DFT-PBE run on Sr2TiNbO6 (P4/mmm) finished: ρ = 5.330 g/cm^3, average nearest-neighbor distance = 2.164 angstrom, a-axis length = 5.654 angstrom, unit-cell parameter c = 4.014 angstrom, mean distance between the titanium site and the 6 closest atoms = 1.997 angstrom
r²SCAN+rVV10 run on hexagonal HfSeTe (P6₃mc) finished: ρ = 7.562 g/cm^3, average nearest-neighbor distance = 2.754 angstrom, a-axis length = 3.773 angstrom, unit-cell parameter c = 13.71 angstrom, mean distance between the hafnium site and the 6 closest atoms = 2.792 angstrom
DFT-PBE run on L11 PdPt finished: ρ = 16.23 g/cm^3, average nearest-neighbor distance = 2.787 angstrom, a-axis length = 2.787 angstrom, unit-cell parameter c = 13.76 angstrom, mean distance between the platinum site and the 12 closest atoms = 2.794 angstrom
DFT-PBEsol run on tetragonal CaSm (P4/mmm) finished: ρ = 4.194 g/cm^3, average nearest-neighbor distance = 3.647 angstrom, a-axis length = 3.647 angstrom, unit-cell parameter c = 5.667 angstrom, mean distance between the calcium site and the 12 closest atoms = 3.770 angstrom
DFT-PBEsol run on ZrSi5C3Ge3 (P3m1) finished: ρ = 4.605 g/cm^3, average nearest-neighbor distance = 2.178 angstrom, a-axis length = 3.053 angstrom, unit-cell parameter c = 21.69 angstrom, mean distance between the zirconium site and the 10 closest atoms = 2.953 angstrom
DFT-PBE run on Pb (Im-3m) finished: ρ = 10.79 g/cm^3, average nearest-neighbor distance = 3.460 angstrom, a-axis length = 3.995 angstrom, minimum pair distance r_min around Pb sites = 3.460 angstrom; vs measured: Pb (fcc, Fm-3m): density 11.36 g/cm³ (293 K)
PBE+D3(BJ) run on ZnO (P63/mmc) finished: ρ = 4.733 g/cm^3, average nearest-neighbor distance = 1.892 angstrom, a-axis length = 3.276 angstrom, unit-cell parameter c = 6.143 angstrom, minimum pair distance r_min around Zn sites = 1.892 angstrom; vs measured: ZnO (wurtzite, P63mc): density 5.7 g/cm³ (300 K)
DFT-PBEsol run on CuPt-type In₀.₅Ga₀.₅As finished: ρ = 5.450 g/cm^3, average nearest-neighbor distance = 2.500 angstrom, a-axis length = 4.156 angstrom, unit-cell parameter c = 20.43 angstrom, mean distance between the arsenic site and the 4 closest atoms = 2.550 angstrom
DFT-r2SCAN run on monoclinic AgAlMo₂O₈ (P2/c) finished: ρ = 5.538 g/cm^3, average nearest-neighbor distance = 1.850 angstrom, a-axis length = 9.909 angstrom, lattice constant b = 5.677 angstrom, unit-cell parameter c = 4.848 angstrom, cell angle beta (conventional cell) = 90.48 °
DFT-PBEsol run on tetragonal F₄HgK₂ (I4/mmm) finished: ρ = 4.309 g/cm^3, average nearest-neighbor distance = 2.319 angstrom, a-axis length = 4.581 angstrom, unit-cell parameter c = 13.03 angstrom, mean distance between the potassium site and the 9 closest atoms = 3.024 angstrom
DFT-PBEsol run on orthorhombic GaNi₂ (Cmmm) finished: ρ = 8.966 g/cm^3, average nearest-neighbor distance = 2.373 angstrom, a-axis length = 3.990 angstrom, lattice constant b = 6.902 angstrom, unit-cell parameter c = 2.517 angstrom, mean distance between the nickel site and the 11 closest atoms = 2.516 angstrom
DFT-r2SCAN run on orthorhombic Nb₂O₅ (Pbam) finished: ρ = 3.668 g/cm^3, average nearest-neighbor distance = 1.847 angstrom, a-axis length = 5.489 angstrom, lattice constant b = 12.37 angstrom, unit-cell parameter c = 3.546 angstrom, minimum pair distance r_min around Nb sites = 1.793 angstrom; vs measured: Nb2O5 (phase not stated): density 4.55 g/cm³
DFT-PBEsol run on orthorhombic C₂N₂NbV₃ (Pmm2) finished: ρ = 6.672 g/cm^3, average nearest-neighbor distance = 2.079 angstrom, a-axis length = 2.834 angstrom, lattice constant b = 5.366 angstrom, unit-cell parameter c = 4.874 angstrom, mean distance between the vanadium site and the 6 closest atoms = 2.096 angstrom
DFT-PBEsol run on cubic Ag₂PdSn (F4̄3m) finished: ρ = 10.66 g/cm^3, average nearest-neighbor distance = 2.815 angstrom, a-axis length = 6.500 angstrom, mean distance between the palladium site and the 8 closest atoms = 2.815 angstrom
DFT-PBEsol run on tetragonal AgLi₃ (I4/mmm) finished: ρ = 3.317 g/cm^3, average nearest-neighbor distance = 2.809 angstrom, a-axis length = 4.088 angstrom, unit-cell parameter c = 7.708 angstrom, mean distance between the silver site and the 12 closest atoms = 2.837 angstrom
DFT-PBEsol run on monoclinic La₂O₆ScTi (Pm) finished: ρ = 5.076 g/cm^3, average nearest-neighbor distance = 2.053 angstrom, a-axis length = 6.102 angstrom, lattice constant b = 3.912 angstrom, unit-cell parameter c = 6.770 angstrom, cell angle beta (conventional cell) = 109.2 °